Task: estimate the DFT-r2SCAN result for CoGa2Al6 (P-62m).
Answer: ΔHf -0.1 eV/atom

Task: estimate the DFT-r2SCAN result for Mg2ZnSeS2 (Cmc21).
Answer: ΔHf -1.4 eV/atom

Task: estimate the HSEsol result for AuAsO4 (C2/c).
Answer: ΔHf -0.8 eV/atom

Task: estimate the DFT-r2SCAN result for Y2HgTe (Cmcm).
Answer: ΔHf -1.1 eV/atom

Q: What does DFT-HSE06 give for CuAu-ordered Ga2AsP (P-4m2)?
A: The ΔHf is -0.5 eV/atom.

Task: estimate the DFT-r2SCAN result for Li2Ni3Zn4 (P-3m1).
Answer: ΔHf -0.2 eV/atom

Q: What does DFT-r2SCAN give for CsNb(PO4)2 (C2/m)?
A: The ΔHf is -2.6 eV/atom.

Q: What does DFT-r2SCAN give for RaSc2F8 (C2/m)?
A: The ΔHf is -4.2 eV/atom.